- BaBi2O4 in C2/m: G₀W₀@r2SCAN theoretical smallest vertical QP gap minus fundamental QP gap (G₀W₀ without e–h interaction) 0.02 eV
- calcite-type indium borate: G₀W₀@r2SCAN theoretical smallest vertical QP gap minus fundamental QP gap (G₀W₀ without e–h interaction) 0.48 eV
- cesium molybdenum oxide Cs₂Mo₃O₁₀ in C2/c, No. 15: G₀W₀@r2SCAN theoretical smallest vertical QP gap minus fundamental QP gap (G₀W₀ without e–h interaction) 0.07 eV
- tetragonal yttrium pyrogermanate: G₀W₀@r2SCAN theoretical smallest vertical QP gap minus fundamental QP gap (G₀W₀ without e–h interaction) 0.00 eV
- α-SrGe(PO₄)₂: G₀W₀@r2SCAN theoretical smallest vertical QP gap minus fundamental QP gap (G₀W₀ without e–h interaction) 0.17 eV
- CsK2PdF5 in P4/mbm: G₀W₀@r2SCAN theoretical smallest vertical QP gap minus fundamental QP gap (G₀W₀ without e–h interaction) 0.00 eV
- 2H beta-gallium selenide: G₀W₀@r2SCAN theoretical smallest vertical QP gap minus fundamental QP gap (G₀W₀ without e–h interaction) 0.00 eV
- Mg2TeO5 in C2/c: G₀W₀@r2SCAN theoretical smallest vertical QP gap minus fundamental QP gap (G₀W₀ without e–h interaction) 0.14 eV
- holmium tantalum oxide HoTa₃O₉ in P2₁/m, No. 11: G₀W₀@r2SCAN (remark: 4f levels left out) theoretical smallest vertical QP gap minus fundamental QP gap (G₀W₀ without e–h interaction) 0.12 eV
- As1 Cd1 P1 Si1 in Cc, No. 9: G₀W₀@r2SCAN theoretical smallest vertical QP gap minus fundamental QP gap (G₀W₀ without e–h interaction) 0.00 eV
- Mg₃TeO₆ (magnesium orthotellurate) in R3, No. 146: G₀W₀@r2SCAN theoretical smallest vertical QP gap minus fundamental QP gap (G₀W₀ without e–h interaction) 0.13 eV
- magnesium aluminate spinel: G₀W₀@r2SCAN theoretical smallest vertical QP gap minus fundamental QP gap (G₀W₀ without e–h interaction) 0.00 eV
- F6 O2 P1 Sb1 in P1̄, No. 2: G₀W₀@r2SCAN theoretical smallest vertical QP gap minus fundamental QP gap (G₀W₀ without e–h interaction) 0.04 eV
- BaGe2O5 in Cmce: G₀W₀@r2SCAN theoretical smallest vertical QP gap minus fundamental QP gap (G₀W₀ without e–h interaction) 0.00 eV
- Ge1 O4 Ti1 in Cmmm, No. 65: G₀W₀@r2SCAN theoretical smallest vertical QP gap minus fundamental QP gap (G₀W₀ without e–h interaction) 0.00 eV
- wolframite-type scandium niobate: G₀W₀@r2SCAN theoretical smallest vertical QP gap minus fundamental QP gap (G₀W₀ without e–h interaction) 0.04 eV
- lead indium oxide PbIn₂O₅ in Cmcm, No. 63: G₀W₀@r2SCAN theoretical smallest vertical QP gap minus fundamental QP gap (G₀W₀ without e–h interaction) 0.18 eV
- Ga(NH3)3F3 in P21/c: G₀W₀@r2SCAN theoretical smallest vertical QP gap minus fundamental QP gap (G₀W₀ without e–h interaction) 0.03 eV
- yttrium indium oxide Y₃InO₆ in R3̄, No. 148: G₀W₀@r2SCAN theoretical smallest vertical QP gap minus fundamental QP gap (G₀W₀ without e–h interaction) 0.16 eV
- ordered LiTa₀.₅Nb₀.₅O₃ in R3, No. 146: G₀W₀@r2SCAN theoretical smallest vertical QP gap minus fundamental QP gap (G₀W₀ without e–h interaction) 0.04 eV
- 2H-gallium(II) sulfide: G₀W₀@r2SCAN theoretical smallest vertical QP gap minus fundamental QP gap (G₀W₀ without e–h interaction) 0.25 eV
- orthorhombic Ba2SiO4 in Pnma: G₀W₀@r2SCAN theoretical smallest vertical QP gap minus fundamental QP gap (G₀W₀ without e–h interaction) 0.00 eV
- rutile tin dioxide: G₀W₀@r2SCAN theoretical smallest vertical QP gap minus fundamental QP gap (G₀W₀ without e–h interaction) 0.00 eV
- B1 Ca3 O3 Sb1 in P6₃/mmc, No. 194: G₀W₀@r2SCAN theoretical smallest vertical QP gap minus fundamental QP gap (G₀W₀ without e–h interaction) 0.22 eV